Calculated properties

## PtAl intermetallic (space group #198), Pt vacancy (V_Pt)
RPBE + dilute-defect thermodynamics results
remark: not checked against measurements
low-T effective defect formation energy, E_f^eff, for the on-stoichiometry crystal: 1.41 eV